First-principles data

Task: estimate the HSE06 result for Zr4MnCu in P4/mmm.
Answer: electronic DOS in a window of about ±0.2 eV centered on the Fermi energy 0.504 states/eV per atom

Q: What does r²SCAN give for TaAu2Pd in #59 (in the TaPt2Pd lattice)?
A: The electronic DOS in a window of about ±0.2 eV centered on the Fermi energy is 0.525 states/eV per atom.